Within r2SCAN+rVV10, the band of the rock of CH3 bonded to C (mixed with the C-C stretch of CH3 bonded to C; symmetric N-C stretch of CH2 bonded to C and N; the 3rd highest in wavenumber of 7 such; one mode per cell) at the reacting site after the step O-H* + Hf(NEt2)4 → O-Hf(NEt2)3* + HNEt2 on α-cristobalite SiO2(101) slab bearing 4.9 single silanols (≡Si-OH) per square nanometer of surface (A_cell = 1.6 nm²) (remark: not checked against measurements; the product may have lower forms) is found to have an infrared intensity (per cell, field normal to the surface) of 0.3 km/mol.